{"formula": "ordered Ba0.5Sr0.5TiO3", "sg": "Imm2", "case": "Zr incorporated on the Ti sublattice (ZrTi), 1/8 substitution", "xc": "PBE", "cell parameter a [Å]": 5.705, "lattice parameter b [Å]": 8.031, "lattice constant c [Å]": 5.730, "⟨dNN⟩ (dopant site, 6-fold coordination) [Å]": 2.093, "change in cell volume per atom [%]": 2.228}
{"formula": "ordered Zr2In0.5Ga0.5", "sg": "P-6m2", "xc": "LDA", "atomic volume [Å3/atom]": 20.0}